Simulation summary

crystal & case & theory & remark & coverage-induced change in adsorption energy from the clean surface (positive if weaker) [eV] \\
\hline
Rh(CH3C(O)CHC(CH2)O)(acac)2 adsorbed on Rh(111) precovered with 23.5 B per nm² & 1.57 nm² cell, acac: acetylacetonate & rev-vdW-DF2 & this method missed its lab check on clean surfaces; the surface itself rearranges; the layer rearranges into a lower form than its reference; the search may have missed a lower arrangement of the layer & -0.95 \\
Co(CO)$_{3}$(NO) on Co/Si-terminated CoSi(100) with 13.7 preadsorbed Si atoms per nm² & 1.17 nm² cell & rev-vdW-DF2 & this method missed its lab check on clean surfaces; an adsorbed state may be short-lived; a pose with a barely broken bond is lower; it may split as it lands; the clean surface was searched harder than the layer & 0.17 \\
HI adsorbed on Cl-precovered Ir(111) with 7.8 Cl atoms per nm² & 1.03 nm² cell & r²SCAN+rVV10//rev-vdW-DF2 & the same calculation in rev-vdW-DF2 missed its lab check on clean surfaces; the layer rearranges into a higher form than its reference, and a lower one may exist; an adsorbed state may be short-lived; the search may have missed a lower arrangement of the layer & 0.36 \\
adsorbed CH$_{3}$O on chd-precovered (1.9 nm⁻²) Ru(0001) & 1.59 nm² cell, chd: 1,3-cyclohexadiene & r²SCAN+rVV10//rev-vdW-DF2 & the same calculation in rev-vdW-DF2 missed its lab check on clean surfaces; the clean surface's cell may differ in width & 0.17 \\
PF$_{3}$-precovered (3.7 nm⁻²), Si-terminated Mo$_{3}$Si(110) with adsorbed Si$_{2}$H$_{6}$ & 1.35 nm² cell & rev-vdW-DF2 & this method missed its lab check on clean surfaces; the layer rearranges into a higher form than its reference, and a lower one may exist; an adsorbate has partly split & 0.79 \\